## SrPbTe2 in P4/mmm
r²SCAN+rVV10 results
shear modulus: 22.8 GPa
Young's modulus (Y): 57.5 GPa
Poisson's ratio: 0.26
ρ_calc: 6.40 g/cc
bulk modulus under hydrostatic loading: 40.6 GPa
elastic anisotropy (universal index): 2.2